- Fe₃C [Pnma, No. 62], -2.4% (001) biaxial strain: GGA-PBEsol mean density of states in a window of roughly ±0.4 eV centred on EF 1.030 states/eV per atom, spin polarization near the Fermi level -1.88 %, maximum local spin moment 1.691 μB, average in-plane stress (tensile positive) -9.115 GPa
- corundum-type V₂O₃ [R3̄c, No. 167], ferromagnetic (101̄0) planes stacked antiferromagnetically: r²SCAN mean density of states in a window of roughly ±0.4 eV centred on EF 0.457 states/eV per atom, maximum local spin moment 1.653 μB; vs observed: V2O3 (R-3c): ordered moment = 1.2 μB (for V)
- TiTa₅Ru₆ [P2/m, No. 10]: TPSS mean density of states in a window of roughly ±0.4 eV centred on EF 0.605 states/eV per atom
- Nb₂Re₂Se₇Te [Pm, No. 6]: LDA mean density of states in a window of roughly ±0.4 eV centred on EF 0.524 states/eV per atom
- ordered W₀.₅Mo₀.₅S₂ [Pm, No. 6], -2.4% (001) biaxial strain: GFN1-xTB (tight binding) mean density of states in a window of roughly ±0.4 eV centred on EF 0.301 states/eV per atom
- Ti6VSiC4 [P-6m2]: GGA-PBEsol mean density of states in a window of roughly ±0.4 eV centred on EF 0.518 states/eV per atom, spin polarization near the Fermi level 4.17 %, maximum local spin moment 0.528 μB
- Re3MoO12 [Im-3m], on the lattice of W3MoO12: GGA-PBE (remark: doubtful) mean density of states in a window of roughly ±0.4 eV centred on EF 0.206 states/eV per atom
- PbMgCdSn₂S₅ [Fmm2, No. 42], ordered, space group I4mm, 40% unlike pairs: GGA-PBEsol mean density of states in a window of roughly ±0.4 eV centred on EF 0.058 states/eV per atom
- Al₃B₅N₈ [P3m1, No. 156], external pressure of 2 GPa: LDA mean density of states in a window of roughly ±0.4 eV centred on EF 0.175 states/eV per atom
- TaNb₃S₇Te [Cm, No. 8]: PBE+D3(BJ) mean density of states in a window of roughly ±0.4 eV centred on EF 0.655 states/eV per atom
- NbSi₂C₃ [P3m1, No. 156], -1.2% (112̄0) biaxial strain: MS2 mean density of states in a window of roughly ±0.4 eV centred on EF 0.278 states/eV per atom
- WCrO₄ [Cmmm, No. 65], [001] axis strained by +1.5%, remaining dimensions unchanged: RPBE mean density of states in a window of roughly ±0.4 eV centred on EF 0.197 states/eV per atom, maximum local spin moment 2.688 μB
- GaB5P3As3 [P3m1], +0.5% uniaxial strain along [0001]: r²SCAN mean density of states in a window of roughly ±0.4 eV centred on EF 0.144 states/eV per atom
- spinel MgTi₂O₄, -1.6% (001) biaxial strain: r²SCAN mean density of states in a window of roughly ±0.4 eV centred on EF 0.569 states/eV per atom, strain energy 4.170 meV per atom, average in-plane stress (tensile positive) -3.697 GPa
- NiSbS [P213], +0.8% biaxial strain in the (001) plane: GGA-PBEsol mean density of states in a window of roughly ±0.4 eV centred on EF 0.444 states/eV per atom, strain energy 1.372 meV per atom, average in-plane stress (tensile positive) 1.879 GPa
- Ni₇Al₂Sn₂ [P6̄m2, No. 187]: GGA-PBEsol mean density of states in a window of roughly ±0.4 eV centred on EF 0.557 states/eV per atom